DFT results

fluorite F2Mg was studied in DFT (PBE), where its bulk elastic modulus equals 106 GPa. In experiments on F2Mg (rutile, P42/mnm), the bulk modulus is 99.6 GPa (isothermal, converted from adiabatic, ultrasonic).

TiN in Fm-3m (on the lattice of ZrN) was studied in DFT (PBEsol), where its bulk elastic modulus equals 88 GPa. As measured, unstrained TiN (rock-salt, Fm-3m) has a bulk modulus of 318 GPa.

Within MACE-MPA-0 (machine-learned potential), CdHg2Se3 in P3m1 is found to have a bulk elastic modulus of 39 GPa.

orthorhombic Ag6InSn in Pmm2, #25 was studied in PET-OMat-S (machine-learned potential), where its bulk elastic modulus equals 70 GPa.